First-principles data

Compound & System & Functional & Remark & Energy referenced to the polar Pca21 film [meV per formula unit] \\
\hline
polar Pca2₁ phase of Hf0.5Zr0.5O2 with 3.12 cat.% Mg and compensating vacancies on 1.56% of O sites & lattice-matched to the polar phase's (001) plane under +1% biaxial strain, own minimum-energy orientation, cation disorder from a single Zr16Hf15MgO63 SQS & r²SCAN & not checked against measurements & -5.5 \\